DFT results

Calculations on a Zn atom (bonded to 3 O; to 4 O without the defect; 2.34 Å from the defect) at an O vacancy holding one H (charge +1; as H on metal; the missing O was bonded to 1 In, 1 Ga and 1 Zn; nearest metals Ga at 1.5 Å, Zn at 2.4 Å, In at 3.3 Å, Zn at 3.4 Å and Zn at 3.4 Å) in low-density a-InGaZnO4 (ρ = 5.24 g/cm³) with HSE06 on r²SCAN geometries (remark: such values missed their lab check; a learned potential made the glass) yield a ⁶⁷Zn C_Q of 51.2 MHz.